Q: What does r²SCAN give for iridium interstitial in amorphous ZrO$_{2}$ (charge state q = +3, electron chemical potential at midgap, average over the cells' most stable sites) (remark: not checked against measurements; a learned potential made the glass)?
A: The E$_{sol}$ (ref. bulk Ir) is 2.51 eV and the E$_{sol}$ (ref. free Ir atom) is -4.60 eV.

Q: What does PBEsol on r2SCAN geometries give for substitutional Na on the Mo site (Na$_{\mathrm{Mo}}$) in hexagonal MoC (space group P-6m2) (remark: not checked against measurements)?
A: The heat of solution of sodium (references: bulk Na and bulk Mo) is 6.11 eV.

Task: estimate the RPBE result for I trapped at a vacancy in cubic Ni (space group Fm-3m) (ferromagnetic, I coordinated by 12 Ni, including the vacancy formation energy, referenced to HI with H$_{2}$ released) (remark: not checked against measurements).
Answer: heat of solution without zero-point correction 2.76 eV and ZPE-corrected solution energy 2.78 eV

Q: What does PBEsol on r2SCAN geometries give for substitutional Os on the Al site (Os$_{\mathrm{Al}}$) in cubic RuAl (space group Pm-3m) (remark: not checked against measurements)?
A: The heat of solution of osmium (references: bulk Os and bulk Al) is 2.11 eV.

Q: What does RPBE on r2SCAN geometries give for substitutional Li on the Si site (Li$_{\mathrm{Si}}$) in cubic Mo$_{3}$Si (space group Pm-3n) (remark: not checked against measurements)?
A: The heat of solution of lithium (references: bulk Li and bulk Si) is 1.96 eV.

Task: estimate the optB86b-vdW on r2SCAN geometries result for Zn in an interstitial position (Zn$_{\mathrm{i}}$) in hexagonal NbN (space group P-6m2) (remark: not checked against measurements).
Answer: dissolution energy of Zn, referenced to bulk Zn 8.26 eV

Q: What does optB86b-vdW on r2SCAN geometries give for Zn on Nb's site in Nb4N3 (space group I4/mmm) (the lowest of the inequivalent sites) (remark: not checked against measurements)?
A: The heat of solution of zinc (references: bulk Zn and bulk Nb) is 2.30 eV.

Q: What does PBEsol on r2SCAN geometries give for La on Si's site in NbSi2 (space group P6222) (rich limits set by the pure elements or spontaneous vacancies, ignoring other compounds) (remark: not checked against measurements)?
A: The defect formation energy of dissolved La, Nb-rich chemical potentials, bulk La reference is 3.40 eV and the defect formation energy of dissolved La, Si-rich chemical potentials, bulk La reference is 4.39 eV.

Q: What does PBEsol on r2SCAN geometries give for sp²-bonded a-BN with one extra Rh atom (charge state q = -1, electron chemical potential at midgap, average over the cells' most stable sites) (remark: not checked against measurements; the glass is a bond-switching model; the glass settled further in some cells)?
A: The E$_{sol}$ (ref. bulk Rh) is 1.49 eV and the E$_{sol}$ (ref. free Rh atom) is -5.18 eV.

Task: estimate the RPBE on r2SCAN geometries result for substitutional Be on the Ni site (Be$_{\mathrm{Ni}}$) in cubic NiAl (space group Pm-3m) (rich limits from the elemental reference phases or the onset of spontaneous vacancy formation, neglecting secondary compound phases) (remark: not checked against measurements).
Answer: defect formation energy of dissolved Be, Ni-rich chemical potentials, bulk Be reference 1.34 eV and defect formation energy of dissolved Be, Al-rich chemical potentials, bulk Be reference 0.30 eV

Q: What does DD-PBE0 on r2SCAN geometries give for an interstitial metal atom, Ag, in organosilicate low-k dielectric (SiCOH) with [CH3]/[Si] = 2/3 (charge state q = +1, electron chemical potential at midgap, average over the cells' most stable sites) (remark: not checked against measurements; the glass is a bond-switching model)?
A: The E$_{sol}$ (ref. free Ag atom) is -1.11 eV.

Q: What does r²SCAN give for V on Mo's site in MoP (space group P-6m2) (rich limits set by the pure elements or spontaneous vacancies, ignoring other compounds) (remark: not checked against measurements)?
A: The defect formation energy of dissolved V, Mo-rich chemical potentials, bulk V reference is -0.34 eV and the defect formation energy of dissolved V, P-rich chemical potentials, bulk V reference is -1.75 eV.

Q: What does HSE06 on r2SCAN geometries give for iridium interstitial in amorphous Zn$_{2}$SiO$_{4}$ (charge state q = -1, electron chemical potential at midgap, average over the cells' most stable sites) (remark: not checked against measurements; a learned potential made the glass)?
A: The E$_{sol}$ (ref. free Ir atom) is -1.87 eV.

Task: estimate the PBEsol on r2SCAN geometries result for Pt in an interstitial position (Pt$_{\mathrm{i}}$) in tetragonal Ta$_{4}$N$_{5}$ (space group I4/m) (remark: not checked against measurements).
Answer: dissolution energy of Pt, referenced to bulk Pt 4.46 eV

Task: estimate the DD-PBE0 on r2SCAN geometries result for germanium interstitial in amorphous Ta$_{2}$O$_{5}$ (charge state q = +2, electron chemical potential at midgap, average over the cells' most stable sites) (remark: not checked against measurements; a learned potential made the glass).
Answer: E$_{sol}$ (ref. free Ge atom) -4.76 eV

Task: estimate the RPBE on r2SCAN geometries result for substitutional Bi on the N site (Bi$_{\mathrm{N}}$) in trigonal Ta$_{2}$N (space group P-31m) (energetically preferred site among the inequivalent ones) (remark: not checked against measurements).
Answer: Bi impurity formation energy, referenced to bulk Bi and N$_{2}$ 11.31 eV

Q: What does optB86b-vdW on r2SCAN geometries give for Ca on Zr's site in ZrN (space group Fm-3m) (remark: not checked against measurements)?
A: The heat of solution of calcium (references: bulk Ca and bulk Zr) is 0.84 eV.

Task: estimate the HSE06 on r2SCAN geometries result for an extra Mo atom in amorphous Al3O3N (charge +3, Fermi level at mid-gap, mean over cells' lowest sites) (remark: not checked against measurements; a learned potential made the glass; the glass settled further in some cells).
Answer: E$_{sol}$ (ref. free Mo atom) -1.86 eV

Task: estimate the PBEsol on r2SCAN geometries result for substitutional Ge on the Mo site (Ge$_{\mathrm{Mo}}$) in orthorhombic Mo$_{2}$C (space group Pbcn) (rich limits from the elemental reference phases or the onset of spontaneous vacancy formation, neglecting secondary compound phases) (remark: not checked against measurements).
Answer: defect formation energy of dissolved Ge, Mo-rich chemical potentials, bulk Ge reference 2.75 eV and defect formation energy of dissolved Ge, C-rich chemical potentials, bulk Ge reference 2.45 eV

Task: estimate the PBEsol on r2SCAN geometries result for rhodium interstitial in amorphous SrTiO$_{3}$ (charge state q = +1, electron chemical potential at midgap, average over the cells' most stable sites) (remark: not checked against measurements; a learned potential made the glass).
Answer: E$_{sol}$ (ref. bulk Rh) 1.39 eV and E$_{sol}$ (ref. free Rh atom) -5.29 eV

Task: estimate the r²SCAN result for B trapped at a vacancy of Al in trigonal Ni$_{2}$Al$_{3}$ (space group P-3m1) (lowest of the inequivalent Al sites, B coordinated by 6 Ni and 6 Al, vacancy formation included, B referenced to α-rhombohedral B, removed Al referenced to the pure element) (remark: not checked against measurements).
Answer: heat of solution without zero-point correction 2.10 eV

Task: estimate the optB86b-vdW on r2SCAN geometries result for a substitutional Cr atom (Cr$_{\mathrm{Re}}$) in hexagonal Re (space group P6$_{3}$/mmc) (remark: not checked against measurements).
Answer: dissolution energy of Cr, referenced to bulk Cr 0.63 eV

Q: What does r²SCAN give for Fe in an interstitial position (Fe$_{\mathrm{i}}$) in tetragonal Ti$_{2}$N (space group P4$_{2}$/mnm) (remark: not checked against measurements)?
A: The dissolution energy of Fe, referenced to bulk Fe is 3.82 eV.

Q: What does PBEsol on r2SCAN geometries give for Sb in an interstitial position (Sb$_{\mathrm{i}}$) in cubic NiSi$_{2}$ (space group Fm-3m) (remark: not checked against measurements; it pushes an atom of Si off its site)?
A: The dissolution energy of Sb, referenced to bulk Sb is 5.54 eV.

Q: What does r²SCAN give for In on Zr's site in ZrSi2 (space group Cmcm) (remark: not checked against measurements)?
A: The heat of solution of indium (references: bulk In and bulk Zr) is 5.20 eV.

Q: What does optB86b-vdW on r2SCAN geometries give for substitutional In on the Ti site (In$_{\mathrm{Ti}}$) in hexagonal TiB$_{2}$ (space group P6/mmm) (rich limits from the elemental reference phases or the onset of spontaneous vacancy formation, neglecting secondary compound phases) (remark: not checked against measurements; may not be converged with the cell's size)?
A: The defect formation energy of dissolved In, Ti-rich chemical potentials, bulk In reference is 6.90 eV and the defect formation energy of dissolved In, B-rich chemical potentials, bulk In reference is 3.61 eV.

Q: What does r2SCAN+rVV10 on rescaled r2SCAN geometries give for S trapped at a vacancy of Ta in cubic TaC (space group Fm-3m) (S in a Ta vacancy surrounded by 5 Ta and 6 C, C host atoms displaced from ideal sites, vacancy creation included, S supplied from S$_{2}$ gas, removed Ta to pure Ta) (remark: not checked against measurements)?
A: The heat of solution without zero-point correction is 5.53 eV and the heat of solution with the ZPE correction calculated in r2SCAN is 5.57 eV.

Q: What does PBEsol on rescaled r2SCAN geometries give for Ar trapped at a vacancy of Si in orthorhombic Ni$_{2}$Si (space group Pnma) (Ar with 10 Ni and 2 Si neighbors, including vacancy formation, chemical potentials from gaseous Ar and pure Si) (remark: not checked against measurements)?
A: The heat of solution without zero-point correction is 8.13 eV and the heat of solution with the ZPE correction calculated in r2SCAN is 8.17 eV.

Task: estimate the r²SCAN result for Co on Au's site in AuAl2 (space group Fm-3m) (rich limits set by the pure elements or spontaneous vacancies, ignoring other compounds) (remark: not checked against measurements).
Answer: defect formation energy of dissolved Co, Au-rich chemical potentials, bulk Co reference 0.64 eV and defect formation energy of dissolved Co, Al-rich chemical potentials, bulk Co reference -0.81 eV

Q: What does PBEsol on r2SCAN geometries give for Zn on N's site in V2N (space group P-31m) (the lowest of the inequivalent sites) (remark: not checked against measurements)?
A: The Zn impurity formation energy, referenced to bulk Zn and N$_{2}$ is 7.42 eV.

Q: What does r2SCAN+rVV10 on r2SCAN geometries give for an extra Ge atom in amorphous TiO2 (charge +2, Fermi level at mid-gap, mean over cells' lowest sites) (remark: not checked against measurements; a learned potential made the glass)?
A: The E$_{sol}$ (ref. bulk Ge) is -1.75 eV and the E$_{sol}$ (ref. free Ge atom) is -5.81 eV.

Task: estimate the RPBE on r2SCAN geometries result for Hf on Ti's site in TiSi2 (space group Cmcm) (rich limits set by the pure elements or spontaneous vacancies, ignoring other compounds) (remark: not checked against measurements).
Answer: defect formation energy of dissolved Hf, Ti-rich chemical potentials, bulk Hf reference 0.01 eV and defect formation energy of dissolved Hf, Si-rich chemical potentials, bulk Hf reference -1.37 eV